gaseous CClI (name: chloroiodomethylene) was studied in binary-encounter-Bethe (BEB) theory on Hartree-Fock orbitals with an ωB97M-V threshold (remark: this method missed its lab check), where its maximum total electron ionization cross section σ_max equals 9.94 Å².
gaseous ZnMeI (name: iodo(methyl)zinc) was studied in binary-encounter-Bethe (BEB) theory on G0W0 levels//ωB97X-D3(BJ) (remark: this method missed its lab check), where its maximum total electron ionization cross section σ_max equals 11.7 Å².
gaseous SiF2ClI (name: chlorodifluoroiodosilane) was studied in binary-encounter-Bethe (BEB) theory on G0W0 levels//ωB97X-D3(BJ) (remark: this method missed its lab check), where its maximum total electron ionization cross section σ_max equals 12.4 Å².
gaseous Mo(NtBu)2(NMe2)2 (name: bis(tert-butylimido)bis(dimethylamido)molybdenum) was studied in binary-encounter-Bethe (BEB) theory on G0W0 levels//ωB97X-D3(BJ) (remark: not checked against measurements), where its maximum total electron ionization cross section σ_max equals 52.5 Å² and its incident electron energy at maximum ionization cross section equals 72 eV.
Within binary-encounter-Bethe (BEB) theory on Hartree-Fock orbitals with an ωB97M-V threshold, gaseous SeMe(vinyl) (name: methyl(vinyl)selenium) (remark: this method missed its lab check) is found to have a maximum total electron ionization cross section σ_max of 12.0 Å².
Within binary-encounter-Bethe (BEB) theory on G0W0 levels//ωB97X-D3(BJ), gaseous AlH2(OiPr) (name: dihydrido(isopropoxo)aluminium) (remark: this method missed its lab check) is found to have a maximum total electron ionization cross section σ_max of 14.1 Å².
Within binary-encounter-Bethe (BEB) theory on Hartree-Fock orbitals with an ωB97M-V threshold, gaseous AsMe2(NEt2) (name: (diethylamino)dimethylarsine) (remark: this method missed its lab check) is found to have a maximum total electron ionization cross section σ_max of 22.8 Å².
gaseous NiOCl (name: chlorooxonickel) was studied in binary-encounter-Bethe (BEB) theory on G0W0 levels//ωB97X-D3(BJ) (remark: not checked against measurements), where its maximum total electron ionization cross section σ_max equals 7.94 Å² and its incident electron energy at maximum ionization cross section equals 94 eV.
gaseous AlF2Br (name: bromodifluoroaluminium) was studied in binary-encounter-Bethe (BEB) theory on Hartree-Fock orbitals with an ωB97M-V threshold (remark: this method missed its lab check), where its maximum total electron ionization cross section σ_max equals 7.48 Å².
Within binary-encounter-Bethe (BEB) theory on G0W0 levels//ωB97X-D3(BJ), gaseous LaI3 (name: lanthanum triiodide) (remark: not checked against measurements) is found to have a maximum total electron ionization cross section σ_max of 22.6 Å² and an incident electron energy at maximum ionization cross section of 52 eV.
Within binary-encounter-Bethe (BEB) theory on G0W0 levels//ωB97X-D3(BJ), gaseous Sn(tBu) (name: (tert-butyl)tin) (remark: this method missed its lab check) is found to have a maximum total electron ionization cross section σ_max of 17.3 Å².
Within binary-encounter-Bethe (BEB) theory on G0W0 levels//ωB97X-D3(BJ), gaseous SiCl3(OCH2CF3) (name: trichloro(2,2,2-trifluoroethoxy)silane) (remark: this method missed its lab check) is found to have a maximum total electron ionization cross section σ_max of 20.2 Å².